Sc4AlInN6 (Pm) was studied in PBEsol (remark: doubtful), where its hole eff. mass (directional harmonic avg.) equals 0.631 mₑ.
LaYTaNbO8 (C2) was studied in PBEsol, where its hole eff. mass (directional harmonic avg.) equals 1.971 mₑ and its ΔE_mix vs. C2 LaYNb2O8 and C2 LaYTa2O8 equals 0.007 meV per atom.
A two-dimensional (2D) nanosheet of Hf4S3Se5 was studied in PBE, where its hole eff. mass (directional harmonic avg.) equals 0.198 mₑ.
Within LDA, V2MoO8 (Cm) is found to have a hole eff. mass (directional harmonic avg.) of 2.693 mₑ.
Within revPBE+D3(BJ), Li2Ag2Cl3Br (R3m) is found to have a hole eff. mass (directional harmonic avg.) of 1.003 mₑ.
A two-dimensional (2D) nanosheet of ZrNCl (R-3m) (1 ML) was studied in LDA (VWN), where its hole eff. mass (directional harmonic avg.) equals 3.539 mₑ.
Hf2ZrSnO8 (I-42m) was studied in LDA, where its hole eff. mass (directional harmonic avg.) equals 1.446 mₑ.
A two-dimensional (2D) nanosheet of SnPtS2Se2 (P2/m) (2-layer) was studied in rev-vdW-DF2 (remark: doubtful), where its hole eff. mass (directional harmonic avg.) equals 0.743 mₑ.